Calculated properties

Q: What does DFT (r2SCAN) give for the 193Ir nuclear gamma resonance (NGR) spectrum of Ti6Co2Ir (Immm, #71)?
A: The ⟨δ⟩ relative to Ir metal is 2.17 mm/s.

Task: estimate the DFT (r2SCAN) result for the 193Ir nuclear gamma resonance (NGR) spectrum of La2Ir4InSn3 (P-4m2, #115).
Answer: ⟨δ⟩ relative to Ir metal -0.20 mm/s

Task: estimate the DFT (r2SCAN) result for the 193Ir nuclear gamma resonance (NGR) spectrum of Ti2MnIr2ZnAl2 (P-4m2, #115).
Answer: ⟨δ⟩ relative to Ir metal 1.15 mm/s

Q: What does DFT (r2SCAN) give for the 193Ir nuclear gamma resonance (NGR) spectrum of La2MnIr3Si4 (P-4m2, #115)?
A: The ⟨δ⟩ relative to Ir metal is 0.89 mm/s.